Task: estimate the PBEsol result for InAlN2 (P3m1) (+4.5% biaxial strain in the (0001) plane, other dimensions held).
Answer: mean nearest-neighbour distance 2.016 Å, minimum first-shell coordination distance d_min of In 2.145 Å and maximum distance from In to its first-shell neighbors 2.241 Å

Task: estimate the PBEsol result for ordered SnZr₀.₅Ti₀.₅O₃ (P4/mmm) (in the Pb₂ZrTiO₆ lattice).
Answer: mean nearest-neighbour distance 2.134 Å and mean Sn-site bond distance (CN = 12) 2.856 Å

Q: What does PBEsol give for SnGe3SSe3 (Pmm2) (+1.5% uniaxial strain along [001], other dimensions held)?
A: The mean nearest-neighbour distance is 2.665 Å, the minimum first-shell coordination distance d_min of Se is 2.630 Å and the maximum distance from Se to its first-shell neighbors is 3.132 Å.

Task: estimate the PBE result for Ge2 O7 Sc2 (C2/c) (in the Ga₂Ge₂O₇ lattice).
Answer: mean nearest-neighbour distance 1.783 Å and mean Sc-site bond distance (CN = 5) 2.029 Å

Task: estimate the LDA result for BaPbZr2O6 (P4/mmm) (-4.5% uniaxial strain along [110], other dimensions held).
Answer: mean nearest-neighbour distance 2.187 Å, minimum first-shell coordination distance d_min of Zr 2.023 Å and maximum distance from Zr to its first-shell neighbors 2.088 Å

Q: What does PBEsol give for Ag1 Al9 Cu1 Ir1 (P4mm) ((001) plane strained biaxially by +2.25%, remaining dimensions unchanged)?
A: The mean nearest-neighbour distance is 2.766 Å, the minimum first-shell coordination distance d_min of Ag is 2.842 Å and the maximum distance from Ag to its first-shell neighbors is 2.932 Å.

Q: What does rVV10 give for a freestanding sheet of As2 Se2 Sn1 Te2?
A: The mean nearest-neighbour distance is 2.844 Å, the z_max − z_min of the atomic positions is 10.96 Å, the cell parameter a is 4.067 Å and the mean As-site bond distance (CN = 6) is 2.882 Å.

Q: What does r2SCAN give for a freestanding sheet of ordered W₀.₂₅Mo₀.₇₅O₃ (in-plane εxx = εyy = +2%)?
A: The mean nearest-neighbour distance is 1.771 Å, the z_max − z_min of the atomic positions is 6.206 Å, the minimum first-shell coordination distance d_min of Mo is 1.667 Å and the maximum distance from Mo to its first-shell neighbors is 2.193 Å.

Q: What does PBEsol give for TiNbN2 (P4/mmm) (+4.5% shear strain between [110] and [001])?
A: The mean nearest-neighbour distance is 2.147 Å, the minimum first-shell coordination distance d_min of Ti is 2.147 Å and the maximum distance from Ti to its first-shell neighbors is 2.155 Å.

Q: What does PBEsol give for Al1 In1 O3 (R3) ((0001) plane strained biaxially by -1.5%, remaining dimensions unchanged)?
A: The mean nearest-neighbour distance is 1.929 Å, the minimum first-shell coordination distance d_min of Al is 1.862 Å and the maximum distance from Al to its first-shell neighbors is 1.989 Å.

Q: What does r2SCAN give for Ir5 Ru3 (Amm2) ((001) plane strained biaxially by +2.4%, remaining dimensions unchanged)?
A: The mean nearest-neighbour distance is 2.728 Å, the minimum first-shell coordination distance d_min of Ir is 2.726 Å and the maximum distance from Ir to its first-shell neighbors is 2.802 Å.

Q: What does r2SCAN give for ordered InP₀.₂₅As₀.₇₅ (P4̄3m) (uniaxial ε_[111] = +1.6%, ε⊥ = 0)?
A: The mean nearest-neighbour distance is 2.614 Å, the minimum first-shell coordination distance d_min of P is 2.591 Å and the maximum distance from P to its first-shell neighbors is 2.605 Å.

Q: What does r2SCAN give for ordered SnS₀.₅Se₀.₂₅Te₀.₂₅ (I4̄m2) (in the Ge₄S₂SeTe lattice)?
A: The mean nearest-neighbour distance is 2.717 Å and the mean Sn-site bond distance (CN = 6) is 2.809 Å.

Task: estimate the PBEsol result for Cr1 Mo1 N2 (P3m1) (in the WMoN₂ lattice).
Answer: mean nearest-neighbour distance 1.966 Å and mean Cr-site bond distance (CN = 4) 1.908 Å

Q: What does PBEsol give for Co1 Hf1 Ni1 Si2 (I4̄m2) (strained +3.6% in shear between [001] and [110])?
A: The mean nearest-neighbour distance is 2.338 Å, the minimum first-shell coordination distance d_min of Si is 2.221 Å and the maximum distance from Si to its first-shell neighbors is 2.297 Å.

Task: estimate the PBEsol result for Cd1 In2 Se4 (I4̄2m) ((001) plane strained biaxially by +2.4%, remaining dimensions unchanged).
Answer: mean nearest-neighbour distance 2.633 Å, minimum first-shell coordination distance d_min of In 2.628 Å and maximum distance from In to its first-shell neighbors 2.628 Å

Task: estimate the PBEsol result for L21 Co₂MnSi (in the Co₂MnGa lattice).
Answer: mean nearest-neighbour distance 2.439 Å and mean Si-site bond distance (CN = 8) 2.439 Å

Task: estimate the PBEsol result for Al1 Ga1 In1 P3 (P3m1) ((101̄0) plane strained biaxially by +2%, remaining dimensions unchanged).
Answer: mean nearest-neighbour distance 2.416 Å, minimum first-shell coordination distance d_min of In 2.505 Å and maximum distance from In to its first-shell neighbors 2.587 Å

Q: What does PBEsol give for Pb3Ag3AsP2 (P-6) (on the lattice of Ca3Ag3AsP2)?
A: The mean nearest-neighbour distance is 2.739 Å and the mean Pb-site bond distance (CN = 15) is 3.254 Å.

Task: estimate the r2SCAN result for α-Ta ((110) plane strained biaxially by +4.5%, remaining dimensions unchanged).
Answer: mean nearest-neighbour distance 2.909 Å, minimum first-shell coordination distance d_min of Ta 2.909 Å and maximum distance from Ta to its first-shell neighbors 2.994 Å

Q: What does PBEsol give for Ge3 Hf1 O8 (Immm) (uniaxial ε_[010] = +1.5%, ε⊥ = 0)?
A: The mean nearest-neighbour distance is 1.916 Å, the minimum first-shell coordination distance d_min of O is 1.895 Å and the maximum distance from O to its first-shell neighbors is 2.046 Å.

Q: What does PBEsol give for ordered Al₀.₂₅Ga₀.₇₅As (P4̄3m) (in the AlIn₃As₄ lattice)?
A: The mean nearest-neighbour distance is 2.583 Å and the mean Ga-site bond distance (CN = 4) is 2.588 Å.

Q: What does PBEsol give for GeSi5C6 (P3m1) (on the lattice of SnSi5C6)?
A: The mean nearest-neighbour distance is 1.933 Å and the mean Ge-site bond distance (CN = 4) is 1.983 Å.

Task: estimate the PBE+D3(BJ) result for ordered GaSe₀.₈₇₅S₀.₁₂₅ (Cm) (strained +2.25% in shear between [100] and [010]).
Answer: mean nearest-neighbour distance 2.442 Å, minimum first-shell coordination distance d_min of Ga 2.374 Å and maximum distance from Ga to its first-shell neighbors 2.496 Å

Task: estimate the r2SCAN result for As1 Ga6 Sb5 (Cm) (strained +0.75% in shear between [001] and [010]).
Answer: mean nearest-neighbour distance 2.589 Å, minimum first-shell coordination distance d_min of As 2.489 Å and maximum distance from As to its first-shell neighbors 2.543 Å

Task: estimate the r2SCAN result for CoNiSi4 (R-3m) (+2% biaxial strain in the (0001) plane, other dimensions held).
Answer: mean nearest-neighbour distance 2.314 Å, minimum first-shell coordination distance d_min of Ni 2.357 Å and maximum distance from Ni to its first-shell neighbors 2.361 Å

Q: What does PBE give for C1 Si1 (P3m1) ((0001) plane strained biaxially by +1.5%, remaining dimensions unchanged)?
A: The mean nearest-neighbour distance is 1.907 Å, the minimum first-shell coordination distance d_min of Si is 1.905 Å and the maximum distance from Si to its first-shell neighbors is 1.919 Å.

Q: What does r2SCAN give for Hf5 N6 Nb1 (P3̄m1) ((0001) plane strained biaxially by +1%, remaining dimensions unchanged)?
A: The mean nearest-neighbour distance is 2.251 Å, the minimum first-shell coordination distance d_min of N is 2.212 Å and the maximum distance from N to its first-shell neighbors is 2.281 Å.

Task: estimate the PBEsol result for F9 Lu2 Y1 (P3̄m1) (uniaxial ε_[112̄0] = +3%, ε⊥ = 0) (remark: doubtful).
Answer: mean nearest-neighbour distance 2.205 Å, minimum first-shell coordination distance d_min of Lu 2.132 Å and maximum distance from Lu to its first-shell neighbors 2.326 Å

Task: estimate the PBE result for N2 V1 Zr1 (Pmmm) (strained +2.25% in shear between [001] and [010]).
Answer: mean nearest-neighbour distance 2.205 Å, minimum first-shell coordination distance d_min of Zr 2.205 Å and maximum distance from Zr to its first-shell neighbors 2.222 Å

Q: What does PBEsol give for tetragonal LaOF (uniaxial ε_[110] = -3.6%, ε⊥ = 0)?
A: The mean nearest-neighbour distance is 2.421 Å, the minimum first-shell coordination distance d_min of F is 2.565 Å and the maximum distance from F to its first-shell neighbors is 2.887 Å.

Task: estimate the PBE result for Cs4SnPI3 (P-6m2) (+1.5% uniaxial strain along [0001], other dimensions held).
Answer: mean nearest-neighbour distance 3.515 Å, minimum first-shell coordination distance d_min of Cs 3.553 Å and maximum distance from Cs to its first-shell neighbors 4.365 Å